| formula | case | method | remark | infrared intensity per cell, sum of the two in-plane polarizations [km/mol] |
|---|---|---|---|---|
| α-cristobalite SiO$_2$(101) slab bearing 4.9 single silanols (≡Si-OH) per square nanometer of surface | band of the symmetric N-C stretch of CH3 bonded to N (mixed with the rock of CH3 bonded to N; Si-N stretch of N bonded to two C and Si; the higher in wavenumber of 2 such; one mode per cell) at the reacting site after the step Hf-O-H* + SiH(NMe2)3 → Hf-O-SiH(NMe2)2* + HNMe2 (earlier: HfCl4 binds at O-H and loses Cl as HCl, then H2O replaces the grafted group's Cl with OH, releasing HCl (three times)), 1.6 nm² cell | DFT (PBEsol) | not checked against measurements; the product may have lower forms; rough, from few k-points | 260 |